First-principles data

β-HfBaP2O8 by r2SCAN+D3(BJ)-ATM -> cell volume per atom 14.9 Å3/atom
HfSSe in P63mc by LDA -> cell volume per atom 22.5 Å3/atom
Al4CuRu in P4/mcc by HSE (remark: doubtful) -> cell volume per atom 16.6 Å3/atom
Ti2CGe MAX phase, under biaxial strain of +1% in the (10-10) plane by r2SCAN+D3(BJ)-ATM -> theoretical bandgap 0.00 eV [experiment: unstrained Ti2CGe (P63/mmc): band gap 0 eV (a metal, no gap)]